DFT results

At the RPBE//r2SCAN+rVV10 level, the reaction As2(g) → As2* (adsorption of a growth species) on clean mixed-dimer InP(001)-(2×4) surface (lateral cell area of 2.77 nm²) (remark: not checked against measurements; a bond of the slab itself opens) shows an adsorption energy (negative if bound) of -1.96 eV.